Computed values

Ti2AlN (P63/mmc), F migration by the interstitial mechanism, at the highest saddle for diffusion in three dimensions, F next to 1 Al and 3 Ti, host N displaced off the lattice sites | r²SCAN (remark: rough, from a coarse k-mesh) | relaxation volume 13.9 Å^3
gaseous Cr(C9H21OSi)4 (C9H21OSi has SMILES CC(C)(C)[Si](C)([O-])C(C)(C)C), from the C2/c polymorph, 2 formula units per primitive cell, treated with an ordered model of its disorder | rev-vdW-DF2 | total dipole moment μ_tot 0.33 D | mean Cr-O bond length 1.773 Å